{"formula": "LaPS", "sg": "Pnma", "case": "interstitial H, under the most favorable growth conditions for the defect", "xc": "r²SCAN with HSE06 band edges", "remark": "further charges may be stable", "formation energy E_f of the defect with charge +1 for a Fermi level at the top of the valence band [eV]": 0.73, "formation energy E_f of the defect with charge -1 for a Fermi level at the top of the valence band [eV]": 2.37}
{"formula": "Ba2SrRhO6", "sg": "C2/m", "case": "(001) surface, ending in half a plane of Sr over O", "xc": "r2SCAN", "Rh magnetic moment (topmost sites, within atomic spheres) [μB]": 1.19}
{"formula": "FeIr2", "sg": "Cmcm", "case": "(001)-oriented surface, outermost layer FeIr2, subsurface FeIr2", "xc": "r2SCAN", "outward relaxation of surface Ir atoms relative to the slab center [angstrom]": -0.04, "outward relaxation of surface Fe atoms relative to the slab center [angstrom]": -0.08}
{"formula": "alpha-quartz SiO2", "case": "O-site F adjacent to Si-site Hf", "xc": "HSE06", "metastable donor level (+/0) above E_v [eV]": 5.85, "metastable donor level (+/0) below E_c [eV]": 1.94, "metastable acceptor level (0/-) above E_v [eV]": 4.50, "metastable acceptor level (0/-) below E_c [eV]": 3.28}
{"formula": "CaTi2O5", "sg": "Pbam", "case": "Ti-site Al, Wyckoff 4e, x = 0, y = 0, z = 0.24", "xc": "r²SCAN with HSE06 band edges", "remark": "further charges may be stable", "unpaired electron count at charge 0": 1, "unpaired electron count at charge -1": 0.00}
{"formula": "MgO", "case": "Sc migration by the vacancy mechanism, rock-salt, on Mg's site, paired with a vacancy of Mg, charge -1", "xc": "RPA+ on r²SCAN's orbitals", "remark": "this method missed its lab check", "migration energy barrier for 3D percolation [eV]": 3.00}
{"formula": "stannite-type Cu2FeSnSe4", "case": "(101)-oriented surface, outermost layer half a layer of Sn, subsurface Se", "xc": "r2SCAN", "Fe magnetic moment (topmost sites, within atomic spheres) [μB]": 3.45}
{"formula": "Al4SnO7", "sg": "Pmn21", "case": "(110)-oriented surface, outermost layer O, subsurface Sn, from the bulk band edges", "xc": "r2SCAN", "electron affinity (EA) [eV]": 2.5}
{"formula": "PbTe2", "sg": "Pa-3", "case": "(110)-oriented surface, outermost layer Te, subsurface Pb (out of Pb2Te2) and Te, from the bulk band edges", "xc": "HSE06", "valence band maximum below the vacuum level [eV]": 4.4}
{"formula": "rhombohedral LiNbO3", "sg": "R3c", "case": "Nb-site Cu", "xc": "HSE06", "remark": "further charges may be stable", "transition level (+/2-) above E_v [eV]": 1.70, "transition level (+/2-) below E_c [eV]": 3.42, "triple acceptor level (2-/3-) above E_v [eV]": 2.13, "triple acceptor level (2-/3-) below E_c [eV]": 2.99, "transition level (3-/4-) above E_v [eV]": 4.19, "transition level (3-/4-) below E_c [eV]": 0.93}
{"formula": "BaZn2(PO4)2", "sg": "P21/c", "case": "Ba-site Dy, under the most favorable growth conditions for the defect", "xc": "r²SCAN with HSE06 band edges", "formation energy E_f of the defect with charge +1 for a Fermi level at the top of the valence band [eV]": -1.92, "formation energy E_f of the defect with charge -1 for a Fermi level at the top of the valence band [eV]": 8.93}
{"formula": "monoclinic HfO2", "sg": "P21/c", "case": "F on O's site next to Sc on Hf's site", "xc": "r2SCAN", "energy of the lowest-lying structure found with net charge 0 and pair distance 4.87 Å, referenced to the closest pair [eV]": 0.33, "energy of the lowest-lying structure found with net charge 0 and pair distance 4.98 Å, referenced to the closest pair [eV]": 0.35}
{"formula": "AlV3O9", "sg": "C2/c", "case": "interstitial H", "xc": "DD-RSH-CAM", "donor level (+/0) above E_v [eV]": 2.74, "donor level (+/0) below E_c [eV]": 3.02}
{"formula": "CaNi2Ge2", "sg": "I4/mmm", "case": "Ge and Ni on each other's sites, charge: 0", "xc": "r2SCAN", "energy cost of swapping two nearby atoms [eV]": 1.70}
{"formula": "monoclinic Cu2SiS3", "sg": "Cc", "case": "(201)-oriented surface, outermost layer Cu (out of CuS), subsurface S (out of SiS), Cu, CuS and SiS, from the bulk band edges", "xc": "HSE06", "valence band maximum below the vacuum level [eV]": 5.6}
{"formula": "AlVO4", "sg": "P-1", "case": "O-site N, Wyckoff site 2i, x = 0.16, y = 0.37, z = 0.67", "xc": "r²SCAN with HSE06 band edges", "remark": "further charges may be stable", "transition level (2+/0) above E_v [eV]": 1.08, "transition level (2+/0) below E_c [eV]": 3.64, "acceptor level (0/-) above E_v [eV]": 2.31, "acceptor level (0/-) below E_c [eV]": 2.41}
{"formula": "P2TeS6", "sg": "R3", "case": "interstitial H", "xc": "DD-RSH-CAM", "transition level (+/-) above E_v [eV]": 1.26, "transition level (+/-) below E_c [eV]": 0.94}
{"formula": "Li2Sn5", "sg": "P4/mbm", "case": "(110)-oriented surface, outermost layer 2 Sn, subsurface Li", "xc": "r2SCAN", "tensile surface stress τ averaged over in-plane directions [N/m]": 0.7}
{"formula": "Ni3Mo2O8(SeO3)", "sg": "P-1", "case": "(100)-oriented surface, outermost layer O, subsurface Ni, O, O and MoO, from the bulk band edges", "xc": "r²SCAN+U", "electron affinity (EA) [eV]": 4.0}
{"formula": "CaCu2Si2", "sg": "I4/mmm", "case": "neutral Cu vacancy, Cu-rich regime", "xc": "r2SCAN", "unrelaxed defect formation energy [eV]": 1.52, "Δμ_tot [μB]": 0.0}
{"formula": "KNH2", "sg": "P21/m", "case": "(110) surface, ending in H over H and KN", "xc": "r²SCAN+rVV10", "outward relaxation of surface H atoms relative to the slab center [angstrom]": 0.31}
{"formula": "Sc3Rh5B2", "sg": "P4/mbm", "case": "(110)-oriented surface, outermost layer half a layer of Sc, subsurface ScRh2", "xc": "r2SCAN", "tensile surface stress τ averaged over in-plane directions [N/m]": 2.4}
{"formula": "CaMgGe", "sg": "Pnma", "case": "(100)-oriented surface, outermost layer Ca, subsurface Mg, from the bulk band edges", "xc": "r2SCAN", "valence band maximum below the vacuum level [eV]": 2.0}
{"formula": "Y3C", "sg": "Immm", "case": "(011)-oriented surface, outermost layer Y, subsurface Y and C", "xc": "r²SCAN+rVV10", "work function [eV]": 3.0}